Crystal  Space group  Case  Functional  Remark  Change in the rigid work of separation per Mn atom (from the pure crystal's) [eV]  Peak traction (in rigid separation, estimated at r2SCAN's peak opening) [GPa]  Relative change in the peak traction (from the pure crystal's, estimated at r2SCAN's peak opening) [%]
Mo  Im-3m  cleavage through a sheet of Mn on Mo sites in the (100) plane, 2.52 Mn per nm² or 1 per 4 primitive cells of the plane, neutral cell, cut between atomic planes 1.58 Å apart  PBEsol on rescaled r2SCAN geometries  not checked against measurements; may be of another magnetic state  -1.08  40.7  -3.6